{"formula": "NiAs-type niobium monosulfide", "xc": "r²SCAN", "dν/dP of the highest-wavenumber mode [cm-1/GPa]": 3.9, "Grüneisen parameter of the highest-frequency mode": 1.89, "lowest Grüneisen parameter among modes from 50 cm-1 upward": 1.39, "bulk modulus [GPa]": 185}
{"formula": "Ca2Nb3O8", "sg": "C2/m", "xc": "HSE", "ε_inf": 5.38, "index of refraction (n)": 2.32, "linear birefringence": 0.680, "sub-bandgap reflectance": 0.158, "electronic polarizability [Å³ per formula unit]": 24.5}
{"formula": "copper scandium chromium oxide (Cu₂ScCrO₄)", "sg": "P-3m1", "case": "T = 600 K", "xc": "r²SCAN+U", "cutoff frequency for 50% of the phonon heat transport in 100 nm grains [cm⁻¹]": 133, "cutoff frequency for 90% of the phonon heat transport in 100 nm grains [cm⁻¹]": 311}
{"formula": "scandium cobalt carbide (Sc₃CoC₄)", "sg": "Immm", "xc": "r²SCAN", "average frequency weighted by the Sc partial VDOS [cm⁻¹]": 269, "average frequency weighted by the Co partial VDOS [cm⁻¹]": 236, "average frequency weighted by the C partial VDOS [cm⁻¹]": 578}